HSE run on HfO2 [Pca2_1], interstitial O adjacent to H at an interstitial site (O_i–H_i), in its lowest form at each charge (remark: not checked against measurements) finished: ΔEf (q = -3, EF = E_VBM) at a hydrostatic volume change ΔV/V0 = -1.5% = 231 meV, ΔEf (q = -3, EF = E_VBM) at a hydrostatic volume change ΔV/V0 = +1.5% = -221 meV, change in defect formation energy at -2% biaxial strain in the (001) plane for charge state -3, with the Fermi level at the VBM = 74 meV, change in defect formation energy at +2% biaxial strain in the (001) plane for charge state -3, with the Fermi level at the VBM = -272 meV, formation energy relative to the unstrained crystal at -1% strain under [100] uniaxial stress, charge -3, Fermi energy at the valence band edge = -61 meV, formation energy relative to the unstrained crystal at +1% strain under [100] uniaxial stress, charge -3, Fermi energy at the valence band edge = 42 meV
HSE run on Si, substitutional Sb impurity (Sb_Si), in its lowest form at each charge finished: ΔEf (q = +1, EF = E_VBM) at a hydrostatic volume change ΔV/V0 = -1.5% = 109 meV, ΔEf (q = +1, EF = E_VBM) at a hydrostatic volume change ΔV/V0 = +1.5% = -105 meV, change in defect formation energy at -2% biaxial strain in the (001) plane for charge state +1, with the Fermi level at the VBM = 277 meV, change in defect formation energy at +2% biaxial strain in the (001) plane for charge state +1, with the Fermi level at the VBM = -10 meV, formation energy relative to the unstrained crystal at -1% strain under [110] uniaxial stress, charge +1, Fermi energy at the valence band edge = 116 meV, formation energy relative to the unstrained crystal at +1% strain under [110] uniaxial stress, charge +1, Fermi energy at the valence band edge = -3 meV
HSE run on 3C-SiC [F-43m], B on Si's site, in its lowest form at each charge (remark: not checked against measurements) finished: change in defect formation energy at -1.5% volumetric strain under hydrostatic deformation, charge state 0 = -96 meV, change in defect formation energy at +1.5% volumetric strain under hydrostatic deformation, charge state 0 = 86 meV, ΔEf at -2% biaxial strain in the (001) plane, lowest-energy defect orientation, q = 0 = -200 meV, ΔEf at +2% biaxial strain in the (001) plane, lowest-energy defect orientation, q = 0 = 131 meV, formation energy at -1% strain under [110] uniaxial stress relative to the unstrained crystal, charge state 0, energetically most favourable orientation = -63 meV, formation energy at +1% strain under [110] uniaxial stress relative to the unstrained crystal, charge state 0, energetically most favourable orientation = 14 meV
HSE run on alpha-Al2O3, Co dopant on an Al site (Co_Al), in its lowest form at each charge (remark: the supercell may bias an open shell's anisotropy; not checked against measurements) finished: ΔEf (q = +1, EF = E_VBM) at a hydrostatic volume change ΔV/V0 = -1.5% = 0 meV, ΔEf (q = +1, EF = E_VBM) at a hydrostatic volume change ΔV/V0 = +1.5% = 1 meV, change in defect formation energy at -2% biaxial strain in the (001) plane for charge state +1, with the Fermi level at the VBM = 58 meV, change in defect formation energy at +2% biaxial strain in the (001) plane for charge state +1, with the Fermi level at the VBM = 139 meV, formation energy relative to the unstrained crystal at -1% strain under [100] uniaxial stress, charge +1, Fermi energy at the valence band edge = 12 meV, formation energy relative to the unstrained crystal at +1% strain under [100] uniaxial stress, charge +1, Fermi energy at the valence band edge = 25 meV
HSE run on beta-Ga2O3 [C2/m], interstitial Li, in its lowest form at each charge (remark: not checked against measurements) finished: ΔEf (q = +1, EF = E_VBM) at a hydrostatic volume change ΔV/V0 = -1.5% = 98 meV, ΔEf (q = +1, EF = E_VBM) at a hydrostatic volume change ΔV/V0 = +1.5% = -92 meV, change in defect formation energy at -2% biaxial strain in the (001) plane for charge state +1, with the Fermi level at the VBM = 318 meV, change in defect formation energy at +2% biaxial strain in the (001) plane for charge state +1, with the Fermi level at the VBM = -168 meV, formation energy relative to the unstrained crystal at -1% strain under [100] uniaxial stress, charge +1, Fermi energy at the valence band edge = 91 meV, formation energy relative to the unstrained crystal at +1% strain under [100] uniaxial stress, charge +1, Fermi energy at the valence band edge = -90 meV
HSE run on GaAs, H at an interstitial site adjacent to a Cu dopant on a Ga site (H_i–Cu_Ga), in its lowest form at each charge finished: change in defect formation energy at -1.5% volumetric strain under hydrostatic deformation, charge state 0 = 42 meV, change in defect formation energy at +1.5% volumetric strain under hydrostatic deformation, charge state 0 = -42 meV, ΔEf at -2% biaxial strain in the (001) plane, lowest-energy defect orientation, q = 0 = -22 meV, ΔEf at +2% biaxial strain in the (001) plane, lowest-energy defect orientation, q = 0 = -140 meV, formation energy at -1% strain under [110] uniaxial stress relative to the unstrained crystal, charge state 0, energetically most favourable orientation = -34 meV, formation energy at +1% strain under [110] uniaxial stress relative to the unstrained crystal, charge state 0, energetically most favourable orientation = -41 meV
HSE run on AlN, S dopant on a N site (S_N), in its lowest form at each charge (remark: not checked against measurements) finished: change in defect formation energy at -1.5% volumetric strain under hydrostatic deformation, charge state 0 = 291 meV, change in defect formation energy at +1.5% volumetric strain under hydrostatic deformation, charge state 0 = -286 meV, formation enthalpy change of the defect in charge state 0 with -2% equibiaxial strain in the (001) plane = 473 meV, formation enthalpy change of the defect in charge state 0 with +2% equibiaxial strain in the (001) plane = -492 meV, formation energy at -1% strain under [100] uniaxial stress relative to the unstrained crystal, charge state 0, energetically most favourable orientation = 75 meV, formation energy at +1% strain under [100] uniaxial stress relative to the unstrained crystal, charge state 0, energetically most favourable orientation = -91 meV
HSE run on HfZrO4 [Pc], Au on Hf's site, an ordered alloy, in its lowest form at each charge (remark: not checked against measurements) finished: ΔEf (q = -1, EF = E_VBM) at a hydrostatic volume change ΔV/V0 = -1.5% = 17 meV, ΔEf (q = -1, EF = E_VBM) at a hydrostatic volume change ΔV/V0 = +1.5% = -20 meV, change in defect formation energy at -2% biaxial strain in the (001) plane for charge state -1, with the Fermi level at the VBM = -170 meV, change in defect formation energy at +2% biaxial strain in the (001) plane for charge state -1, with the Fermi level at the VBM = 110 meV, formation energy relative to the unstrained crystal at -1% strain under [100] uniaxial stress, charge -1, Fermi energy at the valence band edge = -4 meV, formation energy relative to the unstrained crystal at +1% strain under [100] uniaxial stress, charge -1, Fermi energy at the valence band edge = 0 meV
HSE run on cubic BAs [F-43m], vacancy of As, in its lowest form at each charge (remark: the same atoms are lower as another defect; not checked against measurements) finished: ΔEf (q = +1, EF = E_VBM) at a hydrostatic volume change ΔV/V0 = -1.5% = -24 meV, ΔEf (q = +1, EF = E_VBM) at a hydrostatic volume change ΔV/V0 = +1.5% = 9 meV, formation energy shift for q = +1 at EF = EV under -2% in-plane biaxial strain on (001), energetically preferred orientation = 1 meV, formation energy shift for q = +1 at EF = EV under +2% in-plane biaxial strain on (001), energetically preferred orientation = 163 meV, strain-induced shift in formation energy for the lowest-energy defect orientation, uniaxial stress along [110], -1% strain, q = +1, EF = E_VBM = 53 meV, strain-induced shift in formation energy for the lowest-energy defect orientation, uniaxial stress along [110], +1% strain, q = +1, EF = E_VBM = 47 meV
HSE run on monoclinic ZrO2, Ta dopant on a Zr site (Ta_Zr), in its lowest form at each charge (remark: not checked against measurements) finished: ΔEf (q = +1, EF = E_VBM) at a hydrostatic volume change ΔV/V0 = -1.5% = -81 meV, ΔEf (q = +1, EF = E_VBM) at a hydrostatic volume change ΔV/V0 = +1.5% = 64 meV, change in defect formation energy at -2% biaxial strain in the (001) plane for charge state +1, with the Fermi level at the VBM = -270 meV, change in defect formation energy at +2% biaxial strain in the (001) plane for charge state +1, with the Fermi level at the VBM = 180 meV, formation energy relative to the unstrained crystal at -1% strain under [100] uniaxial stress, charge +1, Fermi energy at the valence band edge = -57 meV, formation energy relative to the unstrained crystal at +1% strain under [100] uniaxial stress, charge +1, Fermi energy at the valence band edge = 56 meV
HSE run on zinc-blende ZnS, P dopant on a S site (P_S), in its lowest form at each charge (remark: not checked against measurements) finished: ΔEf (q = -1, EF = E_VBM) at a hydrostatic volume change ΔV/V0 = -1.5% = 16 meV, ΔEf (q = -1, EF = E_VBM) at a hydrostatic volume change ΔV/V0 = +1.5% = -17 meV, formation energy shift for q = -1 at EF = EV under -2% in-plane biaxial strain on (001), energetically preferred orientation = -40 meV, formation energy shift for q = -1 at EF = EV under +2% in-plane biaxial strain on (001), energetically preferred orientation = -112 meV, strain-induced shift in formation energy for the lowest-energy defect orientation, uniaxial stress along [110], -1% strain, q = -1, EF = E_VBM = -37 meV, strain-induced shift in formation energy for the lowest-energy defect orientation, uniaxial stress along [110], +1% strain, q = -1, EF = E_VBM = -29 meV
HSE run on α-quartz SiO2, F dopant on an O site (F_O), in its lowest form at each charge (remark: not checked against measurements) finished: ΔEf (q = +1, EF = E_VBM) at a hydrostatic volume change ΔV/V0 = -1.5% = -9 meV, ΔEf (q = +1, EF = E_VBM) at a hydrostatic volume change ΔV/V0 = +1.5% = 12 meV, change in defect formation energy at -2% biaxial strain in the (001) plane for charge state +1, with the Fermi level at the VBM = -36 meV, change in defect formation energy at +2% biaxial strain in the (001) plane for charge state +1, with the Fermi level at the VBM = 52 meV, strain-induced shift in formation energy for the lowest-energy defect orientation, uniaxial stress along [100], -1% strain, q = +1, EF = E_VBM = -15 meV, strain-induced shift in formation energy for the lowest-energy defect orientation, uniaxial stress along [100], +1% strain, q = +1, EF = E_VBM = 17 meV
HSE run on GaN, Ni at an interstitial site (Ni_i), in its lowest form at each charge (remark: not checked against measurements) finished: change in defect formation energy at -1.5% volumetric strain under hydrostatic deformation, charge state 0 = 242 meV, change in defect formation energy at +1.5% volumetric strain under hydrostatic deformation, charge state 0 = -238 meV, formation enthalpy change of the defect in charge state 0 with -2% equibiaxial strain in the (001) plane = 508 meV, formation enthalpy change of the defect in charge state 0 with +2% equibiaxial strain in the (001) plane = -504 meV, formation energy at -1% strain under [100] uniaxial stress relative to the unstrained crystal, charge state 0, energetically most favourable orientation = 62 meV, formation energy at +1% strain under [100] uniaxial stress relative to the unstrained crystal, charge state 0, energetically most favourable orientation = -117 meV
HSE run on bixbyite In2O3 [Ia-3], N dopant on an O site (N_O), in its lowest form at each charge (remark: the supercell may bias an open shell's anisotropy; not checked against measurements) finished: ΔEf (q = +2, EF = E_VBM) at a hydrostatic volume change ΔV/V0 = -1.5% = 111 meV, ΔEf (q = +2, EF = E_VBM) at a hydrostatic volume change ΔV/V0 = +1.5% = -112 meV, formation energy shift for q = +2 at EF = EV under +2% in-plane biaxial strain on (001), energetically preferred orientation = -195 meV, strain-induced shift in formation energy for the lowest-energy defect orientation, uniaxial stress along [110], -1% strain, q = +2, EF = E_VBM = -24 meV, strain-induced shift in formation energy for the lowest-energy defect orientation, uniaxial stress along [110], +1% strain, q = +2, EF = E_VBM = -46 meV
HSE run on InGaZnO4 [P2/m], Zn antisite on the Ga site adjacent to a Hf dopant on an In site (Zn_Ga–Hf_In), with its cations ordered, in its lowest form at each charge (remark: the supercell may bias an open shell's anisotropy; not checked against measurements) finished: ΔEf (q = +1, EF = E_VBM) at a hydrostatic volume change ΔV/V0 = -1.5% = 64 meV, ΔEf (q = +1, EF = E_VBM) at a hydrostatic volume change ΔV/V0 = +1.5% = -62 meV, change in defect formation energy at -2% biaxial strain in the (001) plane for charge state +1, with the Fermi level at the VBM = -1 meV, change in defect formation energy at +2% biaxial strain in the (001) plane for charge state +1, with the Fermi level at the VBM = 43 meV, formation energy relative to the unstrained crystal at -1% strain under [100] uniaxial stress, charge +1, Fermi energy at the valence band edge = 14 meV, formation energy relative to the unstrained crystal at +1% strain under [100] uniaxial stress, charge +1, Fermi energy at the valence band edge = -14 meV
HSE run on MgO, Au dopant on a Mg site (Au_Mg), in its lowest form at each charge (remark: the supercell may bias an open shell's anisotropy; not checked against measurements) finished: change in defect formation energy at -1.5% volumetric strain under hydrostatic deformation, charge state 0 = 162 meV, change in defect formation energy at +1.5% volumetric strain under hydrostatic deformation, charge state 0 = -155 meV, ΔEf at -2% biaxial strain in the (001) plane, lowest-energy defect orientation, q = 0 = 86 meV, ΔEf at +2% biaxial strain in the (001) plane, lowest-energy defect orientation, q = 0 = -392 meV, formation energy at -1% strain under [110] uniaxial stress relative to the unstrained crystal, charge state 0, energetically most favourable orientation = 16 meV, formation energy at +1% strain under [110] uniaxial stress relative to the unstrained crystal, charge state 0, energetically most favourable orientation = -97 meV
HSE run on β-Si3N4, Pd dopant on a Si site (Pd_Si), in its lowest form at each charge (remark: the spin is unsure; the supercell may bias an open shell's anisotropy; not checked against measurements) finished: change in defect formation energy at -1.5% volumetric strain under hydrostatic deformation, charge state 0 = 180 meV, change in defect formation energy at +1.5% volumetric strain under hydrostatic deformation, charge state 0 = -188 meV, formation enthalpy change of the defect in charge state 0 with -2% equibiaxial strain in the (001) plane = 218 meV, formation enthalpy change of the defect in charge state 0 with +2% equibiaxial strain in the (001) plane = -383 meV, formation energy at -1% strain under [100] uniaxial stress relative to the unstrained crystal, charge state 0, energetically most favourable orientation = -17 meV, formation energy at +1% strain under [100] uniaxial stress relative to the unstrained crystal, charge state 0, energetically most favourable orientation = -138 meV
HSE run on C [Fd-3m], Cd on C's site, in its lowest form at each charge finished: ΔEf (q = +1, EF = E_VBM) at a hydrostatic volume change ΔV/V0 = -1.5% = 652 meV, ΔEf (q = +1, EF = E_VBM) at a hydrostatic volume change ΔV/V0 = +1.5% = -636 meV, formation energy shift for q = +1 at EF = EV under -2% in-plane biaxial strain on (001), energetically preferred orientation = 1663 meV, formation energy shift for q = +1 at EF = EV under +2% in-plane biaxial strain on (001), energetically preferred orientation = -1249 meV, strain-induced shift in formation energy for the lowest-energy defect orientation, uniaxial stress along [110], -1% strain, q = +1, EF = E_VBM = 424 meV, strain-induced shift in formation energy for the lowest-energy defect orientation, uniaxial stress along [110], +1% strain, q = +1, EF = E_VBM = -314 meV
HSE run on A-La2O3, vanadium dopant on a La site, in its lowest form at each charge (remark: the supercell may bias an open shell's anisotropy; not checked against measurements) finished: change in defect formation energy at -1.5% volumetric strain under hydrostatic deformation, charge state 0 = -44 meV, change in defect formation energy at +1.5% volumetric strain under hydrostatic deformation, charge state 0 = 24 meV, formation enthalpy change of the defect in charge state 0 with -2% equibiaxial strain in the (001) plane = -370 meV, formation enthalpy change of the defect in charge state 0 with +2% equibiaxial strain in the (001) plane = 252 meV, formation energy at -1% strain under [100] uniaxial stress relative to the unstrained crystal, charge state 0, energetically most favourable orientation = -30 meV, formation energy at +1% strain under [100] uniaxial stress relative to the unstrained crystal, charge state 0, energetically most favourable orientation = 22 meV
HSE run on InP, H at an interstitial site adjacent to a P antisite on the In site (H_i–P_In), in its lowest form at each charge finished: ΔEf (q = +1, EF = E_VBM) at a hydrostatic volume change ΔV/V0 = -1.5% = -19 meV, ΔEf (q = +1, EF = E_VBM) at a hydrostatic volume change ΔV/V0 = +1.5% = 14 meV, formation energy shift for q = +1 at EF = EV under -2% in-plane biaxial strain on (001), energetically preferred orientation = 40 meV, formation energy shift for q = +1 at EF = EV under +2% in-plane biaxial strain on (001), energetically preferred orientation = 135 meV, strain-induced shift in formation energy for the lowest-energy defect orientation, uniaxial stress along [110], -1% strain, q = +1, EF = E_VBM = 9 meV, strain-induced shift in formation energy for the lowest-energy defect orientation, uniaxial stress along [110], +1% strain, q = +1, EF = E_VBM = -1 meV